When the 6 Ga atoms in amorphous multicomponent oxide with In, Ga and Zn cations in a mole ratio of 10:1:1 (defect-free, quenched sample 7) is calculated with HSE06 on r2SCAN geometries (remark: such values missed their lab check; a learned potential made the glass), the absolute gallium-71 quadrupolar coupling C_Q averaged over all gallium atoms is 15.1 MHz and the ⟨abs(C_Q)⟩ of ⁷¹Ga over the 4 sites with 4 Ga–O bonds each is 13.6 MHz. When the 48 Ga atoms in amorphous InGaO_x (In/Ga = 1/2) (defect-free, quenched sample 4) is calculated with HSE06 on r2SCAN geometries (remark: such values missed their lab check; a learned potential made the glass), the absolute gallium-71 quadrupolar coupling C_Q averaged over all gallium atoms is 17.4 MHz, the ⟨abs(C_Q)⟩ of ⁷¹Ga over the 26 sites with 4 Ga–O bonds each is 19.2 MHz, the ⟨abs(C_Q)⟩ of ⁷¹Ga over the 19 sites with 5 Ga–O bonds each is 16.2 MHz and the ⟨abs(C_Q)⟩ of ⁷¹Ga over the 3 sites with 6 Ga–O bonds each is 9.7 MHz. When the 12 Ga atoms in amorphous In-Ga-Zn oxide (In:Ga:Zn = 4:1:1) (defect-free, quenched sample 7) is calculated with HSE06 on r2SCAN geometries (remark: such values missed their lab check; a learned potential made the glass), the absolute gallium-71 quadrupolar coupling C_Q averaged over all gallium atoms is 16.3 MHz, the ⟨abs(C_Q)⟩ of ⁷¹Ga over the 9 sites with 4 Ga–O bonds each is 15.9 MHz and the ⟨abs(C_Q)⟩ of ⁷¹Ga over the 3 sites with 5 Ga–O bonds each is 17.5 MHz. We ran HSE06 on r2SCAN geometries on the 60 Ga atoms in amorphous GaZnO_x (Ga/Zn = 5/1) (defect-free, quenched sample 5) (remark: such values missed their lab check; a learned potential made the glass) and found that its absolute gallium-71 quadrupolar coupling C_Q averaged over all gallium atoms is 17.4 MHz, its ⟨abs(C_Q)⟩ of ⁷¹Ga over the 37 sites with 4 Ga–O bonds each is 17.5 MHz and its ⟨abs(C_Q)⟩ of ⁷¹Ga over the 22 sites with 5 Ga–O bonds each is 17.2 MHz.